Computed values

Compound  Symmetry  Case  Method  Remark  Result
film of Bi2SiO5(100) (Cmc21) on Rh2O3(100) (Pbcn)  -  -  r2SCAN+rVV10  -  work of separation 2.41 J/m²; shortest distance across 2.03 Å; interface dipole -1.28 eV
monoclinic hafnium nickel silicide Hf3NiSi3  C2/m, no. 12  -  DFT (r2SCAN)  -  shear modulus 100 GPa; Young's modulus 252 GPa
Sr–Cd2SeTe(110) interface  -  -  r2SCAN with HSE06 band edges  this method failed a lab check: a barrier's change between two contacts on one III–V crystal; this method failed a lab check: a barrier's change between two nitrides or other such compounds on Si or Ge  electron barrier -0.496 eV; hole barrier 1.59 eV
Pm-3m ScAl3(110) on P6/mmm YGa2(10-11), fit 2  -  -  r2SCAN+rVV10  -  work of separation 2.13 J/m²; shortest distance across 2.56 Å; contact potential -0.688 eV
film of RuSe2(100) (Pa-3) on NiO(100) (Fm-3m)  -  -  r2SCAN+rVV10  -  work of separation 0.907 J/m²; shortest distance across 2.44 Å; interface dipole 0.0577 eV
2D heterostructure Mo0.75W0.25S2/PtSeS  -  -  r2SCAN+rVV10 with HSE06 band edges  -  electron barrier from the lower sheet into the upper 0.517 eV
film of BaCu2O2(001) (I41/amd) on KMnF3(100) (Pm-3m)  -  -  r2SCAN+rVV10 with HSE06 band edges  -  valence offset (film less substrate) 0.954 eV; conduction offset (film less substrate) -1.54 eV
V3Ge–Si(001) interface  -  -  DFT (r2SCAN)  -  interface energy 0.974 J/m²
film of Na(110) (Im-3m) on NdZn(110) (Pm-3m), coincidence cell 2  -  -  r2SCAN+rVV10  -  work of separation 0.871 J/m²; shortest distance across 3.08 Å; contact potential -0.478 eV
film of ZnTiO3(0001) (R-3) on KNdTe2(10-14) (R-3m)  -  -  r2SCAN+rVV10 with HSE06 band edges  4f levels left out  valence offset (film less substrate) -2.95 eV; conduction offset (film less substrate) 0.219 eV
film of NiGe(001) (Pnma) on BiOF(001) (P4/nmm)  -  -  r2SCAN+rVV10  this method failed a lab check: work of separation  work of separation 0.534 J/m²
orthorhombic intermetallic La3Ga2Al9  Immm, no. 71  (100) face  DFT (r2SCAN)  -  work function 3.72 eV